Simulation summary

Crystal  Space group  System  Functional  Result
RhO2  P42/mnm  -  PBE  average DOS within approximately ±0.2 eV of the Fermi level 0.615 states/eV per atom
ordered W0.5Mo0.5P1.5As0.5  Cm  -  PBEsol  average DOS within approximately ±0.2 eV of the Fermi level 0.176 states/eV per atom
Pr2O3 (praseodymium sesquioxide)  P-3m1  under uniaxial strain of +1% in the [0001] direction, other dimensions fixed  PBEsol  average DOS within approximately ±0.2 eV of the Fermi level 2.266 states/eV per atom; spin polarization near EF 100 %; largest on-site spin moment 1.859 μ_B; elastic strain energy 0.556 meV atom⁻¹; uniaxial stress σ (positive in tension) 1.484 GPa
intermetallic TaAl  Cmmm  -  r2SCAN  average DOS within approximately ±0.2 eV of the Fermi level 0.342 states/eV per atom; mean magnitude of the group velocity on the Fermi surface 6.075 10⁵ m/s; modulus of rigidity (Hill average) 70.37 GPa; Hill Young's modulus EH 185.2 GPa; Hill-averaged Poisson ratio 0.316; longitudinal sound velocity vl (polycrystalline) 5.007 km s⁻¹